Computed values

With DFT (r2SCAN), we obtain for the (001) surface of NbMo3N [P4/nmm] a surface energy per unit area of 1.40 J/m^2.

With DFT (r2SCAN), we obtain for the (101) surface of ZnSiS3 [P42/mnm] a surface energy per unit area of 0.29 J/m^2.

With DFT (r2SCAN), we obtain for the (1 0 0) facet of ordered Hf₀.₅Zr₀.₅Cu [#1] a surface energy per unit area of 1.80 J/m^2.

With DFT (r2SCAN), we obtain for the (112̄0) facet of Y₃O [#167] a surface energy per unit area of 0.98 J/m^2.

Calculations on the (0 1 0) facet of RuOsIr₄Zn₂Ga₄Ge₄ [#34] with DFT (r2SCAN) yield a surface energy per unit area of 1.83 J/m^2.

Calculations on the (1 0 0) facet of IrSbTe [#198] with DFT (r2SCAN) yield a surface energy per unit area of 1.05 J/m^2.

Calculations on the (1 1 1̄) facet of BaPd₅Sb₄ [#12] with DFT (r2SCAN) yield a surface energy per unit area of 0.59 J/m^2.

Calculations on the (0001) surface of AgCd3 [P-6m2] with DFT (r2SCAN) yield a surface energy per unit area of 0.56 J/m^2.

Calculations on the (110) surface of ReRuOs [Cmcm] with DFT (r2SCAN) yield a surface energy per unit area of 3.29 J/m^2.

With DFT (PBEsol), we obtain for the (1 1 0) facet of ZrNb₂W [#225] a surface energy per unit area of 2.22 J/m^2.

Calculations on the (1 3 1) facet of BeCdAs₄ [#22] with DFT (r2SCAN) (remark: may be polar) yield a surface energy per unit area of 0.55 J/m^2.

Calculations on the (001) surface of orthorhombic YFeO3 [Pnma] with r2SCAN+U yield a surface energy per unit area of 1.48 J/m^2.

With DFT (PBEsol), we obtain for the (213̄1) facet of VCoB [#189] a surface energy per unit area of 3.49 J/m^2.

Calculations on the (0001) surface of Cu6AlSi [P-6m2] with DFT (r2SCAN) yield a surface energy per unit area of 1.36 J/m^2.

Calculations on the (100) surface of Ga4Te3Se3 [P1] with r2SCAN+rVV10 (remark: may be polar) yield a surface energy per unit area of 0.56 J/m^2.

Calculations on the (1 0 0) facet of AgSi₂P₃ [#36] with DFT (r2SCAN) (remark: may be polar) yield a surface energy per unit area of 0.74 J/m^2.

Calculations on the (130) surface of K3Bi2V3O12 [C2/c] with DFT (r2SCAN) yield a surface energy per unit area of 0.47 J/m^2.

With DFT (r2SCAN), we obtain for the (2 1 0) facet of alpha-SnSe [#62] a surface energy per unit area of 0.19 J/m^2.

With DFT (r2SCAN), we obtain for the (11-20) surface of Zr2CoNiGeSb [R3m] (no spin) a surface energy per unit area of 2.05 J/m^2.

With DFT (r2SCAN), we obtain for the (0001) facet of ScGa₂RhO₆ [#164] (remark: may be polar) a surface energy per unit area of 1.41 J/m^2.

With r2SCAN+rVV10, we obtain for the (0001) facet of SbTe₄ [#166] a surface energy per unit area of 0.27 J/m^2.

Calculations on the (2 0 1) facet of Ta₁₃Nb₂ [#136] with DFT (r2SCAN) yield a surface energy per unit area of 2.79 J/m^2.

Calculations on the (3 0 2) facet of PtSiS [#198] with r2SCAN+D4 (remark: may be polar) yield a surface energy per unit area of 1.73 J/m^2.

Calculations on the (0001) facet of NiGe [#191] (no spin) with DFT (r2SCAN) yield a surface energy per unit area of 0.87 J/m^2.

With r2SCAN+rVV10, we obtain for the (1 1 0) facet of MgIn₃N₄ [#215] a surface energy per unit area of 1.63 J/m^2.

With DFT (r2SCAN), we obtain for the (101̄1) facet of AlB2-type ScB₂ [#191] a surface energy per unit area of 2.45 J/m^2.

With DFT (r2SCAN), we obtain for the (1 2 2̄) facet of Nd₄Zn₁₂PbSnGe₄ [#6] a surface energy per unit area of 0.86 J/m^2.

With DFT (r2SCAN), we obtain for the (1 1 0) facet of AgBe₂AlTe₄ [#121] a surface energy per unit area of 0.35 J/m^2.

With DFT (r2SCAN), we obtain for the (111) surface of PbTh7O16 [Fm-3m] a surface energy per unit area of 0.86 J/m^2.

Calculations on the (112̄3) facet of KIO₃ [#161] with DFT (r2SCAN) yield a surface energy per unit area of 0.35 J/m^2.

Calculations on the (1 0 0) facet of Sm₂B₄O₉ [#2] with DFT (r2SCAN) yield a surface energy per unit area of 0.93 J/m^2.

With DFT (r2SCAN), we obtain for the (0 0 1) facet of Cu₂ZnGeTeS₃ [#8] a surface energy per unit area of 0.42 J/m^2.